Simulation summary

PdBiSb (P213) by r2SCAN -> principal component of the electric field gradient at the palladium site -0.98 ×10²¹ V/m², asymmetry parameter of the electric field gradient at Pd 0.00, unsigned quadrupole coupling constant (QCC) of Pd 15.6 MHz, highest nuclear quadrupole resonance frequency of palladium 4.67 MHz, principal component of the electric field gradient at the bismuth site 12.6 ×10²¹ V/m², asymmetry parameter of the electric field gradient at Bi 0.00
C4H6MnO5 (Pna21) by r²SCAN+U+rVV10 -> band gap pressure coefficient -136 meV/GPa, calculated derivative of the band gap with respect to ln V 4.21 eV, calculated slope of the minimum direct gap vs. ln(V/V_0) 4.36 eV, volume dependence of the magnetic moment, ∂ln m/∂ln V 0.03, inverse volume compressibility 31.0 GPa